1. C11H11NO5 (space group P-1, No. 2): r²SCAN+rVV10 electron effective mass for density of states calculations 8.7 mₑ, effective conduction band density of states (300 K) 6.5e+20 per cm³, energy difference between the first and second conduction bands 0.07 eV, mh 12 mₑ, valence band DOS mass 13 mₑ, valence-band effective DOS at 300 K 1.2e+21 per cm³
2. ZrHg3O2F6 (space group P-3m1, No. 164): r²SCAN+rVV10 electron effective mass for density of states calculations 0.70 mₑ, effective conduction band density of states (300 K) 1.5e+19 per cm³, energy difference between the first and second conduction bands 3.12 eV, mh 2.5 mₑ, valence band DOS mass 2.8 mₑ, valence-band effective DOS at 300 K 1.2e+20 per cm³
3. Rb2MgNp2S6 (space group C2/m): r²SCAN+rVV10 electron effective mass for density of states calculations 9.2 mₑ, effective conduction band density of states (300 K) 7e+20 per cm³, energy offset of the next same-spin conduction band 0.04 eV, mh 24 mₑ, valence band DOS mass 16 mₑ, valence-band effective DOS at 300 K 1.6e+21 per cm³
4. C20H18O (space group P-1, No. 2): r²SCAN+rVV10 electron effective mass for density of states calculations 7.2 mₑ, effective conduction band density of states (300 K) 4.8e+20 per cm³, energy difference between the first and second conduction bands 0.22 eV, mh 7.5 mₑ, valence band DOS mass 5.2 mₑ, valence-band effective DOS at 300 K 3e+20 per cm³